Computed values

EuCo<sub>10</sub>Si<sub>2</sub> (P4/nmm) / PBE+U / largest local spin magnetic moment μ<sub>spin</sub>: 6.680 μB